With MS2, we obtain for Cs2SnBr3I3 in Fmm2 (remark: doubtful) a hole effective mass m_h* harmonically averaged over directions of 0.741 m₀.
Calculations on ordered Cd0.25Zn0.75S0.5Se0.5 in P3m1 (-2.4% uniaxial strain along [1-100]) with Stillinger-Weber (force field) yield a volume per atom of 22.2 Å3/atom.
With GGA-PBEsol, we obtain for ordered Sn0.375Ge0.375Si0.25 in P3m1 a volume per atom of 26.2 Å3/atom.
With rigid-ion Morse (force field), we obtain for rutile GeO2 in P42/mnm (-3% uniaxial strain along [001]) a strain energy per atom of 13.43 meV atom⁻¹ and a σ (uniaxial, tension positive) of -15.58 GPa.
With GGA-PBE, we obtain for CrVSe4 in Imma a total magnetic moment per atom of 0.54 μB per atom.
Calculations on ScAlO3 perovskite in Pnma (-1.5% biaxial strain in the (010) plane) with GGA-PBEsol yield a maximum distance from O to its first-shell neighbors of 2.284 Å and an out-of-plane strain ε_⊥ for the (010) orientation of 1.486 %.
With optB88-vdW, we obtain for SnHf2MoS8 in P3m1 a density of states within about 0.4 eV of the Fermi energy of 0.242 states/eV per atom.
With GGA-PBE, we obtain for Ni2RuCuAl2 in P-4m2 (at 20 GPa) a theoretical bandgap energy of 0.00 eV.
Calculations on fluorite-type CoSi2 in Fm-3m (at 15 GPa) with PET-OMat-S (machine-learned potential) (remark: without LO-TO splitting) yield a top zone-centre optical mode of 381 1/cm.
With r²SCAN, we obtain for VCuCl2F in C2/m (at 3 GPa) a highest spin magnetic moment among all atomic sites of 2.584 μB.
Calculations on FePt in Imm2 (+5.4% shear strain between [100] and [010]) with GGA-PBEsol yield a mean distance to the closest neighbouring atom of 2.598 Å, a shortest Pt–X distance (X in the first shell) of 2.598 Å and a maximum distance from Pt to its first-shell neighbors of 2.773 Å.
Calculations on lead(II) metasilicate in Cmcm with MACE-MPA-0+D3(BJ) (machine-learned potential) yield a lowest optical phonon frequency at Γ (imaginary shown as negative) of 46.66 1/cm.
With r²SCAN, we obtain for CoCu in P63/mmc (+1.6% uniaxial strain along [1-100]) a density of states within about 0.2 eV of the Fermi energy of 0.568 states/eV per atom, an average Fermi velocity of 5.008 10⁵ m/s, a spin polarization around the Fermi energy of -52.56 % and a highest spin magnetic moment among all atomic sites of 1.996 μB.
Measurements on unstrained Se (P3121) find a band gap of 1.85 eV (300 K). With HSE06@PBE, we obtain for t-elemental selenium (-1.5% uniaxial strain along [11-20]) a theoretical bandgap energy of 0.94 eV.
With GGA-PBEsol, we obtain for ordered InAs0.5Sb0.5 in P-4m2 a mean distance to the closest neighbouring atom of 2.695 Å, a lattice parameter a of 4.447 Å, a lattice constant c of 6.287 Å and a mean bond length between the In site and its 4 nearest neighbours of 2.724 Å.
Calculations on GeSi3 in P2/m with r²SCAN yield a Hill-averaged shear modulus G_H of 66.17 GPa, a Hill-averaged Young's modulus of 159.8 GPa, a Poisson's ratio (Voigt–Reuss–Hill average) of 0.207, a Vickers hardness (empirical model) of 9.992 GPa and a longitudinal wave velocity of the polycrystalline aggregate of 7.553 km/s.
With GGA-PBEsol, we obtain for Be3ZnO3Se in Pm a conduction-band effective mass of 0.37 m₀.
Calculations on Cu6AlGe in Pmm2 with optB88-vdW yield a volume per atom of 12.7 Å3/atom.
Calculations on Ga2AlBN4 in Cm with AM05 yield a hole effective mass m_h* harmonically averaged over directions of 0.719 m₀.
Calculations on ordered WNbS0.5Te3.5 in Cm with rev-vdW-DF2 yield a heat of formation of -0.33 eV/atom.
With GGA-PBEsol, we obtain for K2AgGaH6 in Fm-3m (at 3 GPa) a volume per atom of 11.1 Å3/atom.
With PET-OMat-S (machine-learned potential), we obtain for TiSiC2 in P63mc a Hill-averaged shear modulus G_H of 75.11 GPa, a Hill-averaged Young's modulus of 196.8 GPa, a C11 of 316.8 GPa, a C12 of 109.7 GPa, a C13 of 90.19 GPa and a C33 of 343.9 GPa.
With MACE-MPA-0 (machine-learned potential), we obtain for wüstite (iron monoxide) (+1.6% biaxial strain in the (111) plane) a strain energy per atom of 4.709 meV atom⁻¹ and a mean biaxial stress (tension positive) of 4.370 GPa.
With GGA-PBEsol, we obtain for PdNi7 in C2/m a mean bond length between the Pd site and its 12 nearest neighbours of 2.509 Å.